Calculated properties

- Mg₂HfTiAg₈ [No. 71]: DFT (PBEsol) aggregate compressional wave velocity VP 4.084 km s⁻¹, polycrystalline transverse sound velocity 1.834 km s⁻¹, Debye temperature ΘD from the average sound velocity 238.9 K